- A-type Ac2O3, at a pressure of 8 GPa: PBEsol lowest q = 0 optical phonon frequency ν_opt (minus sign if imaginary) 89.09 1/cm, average high-frequency dielectric constant 4.740, static refractive index n(0) averaged over directions 2.177, birefringence (ne − no) 0.044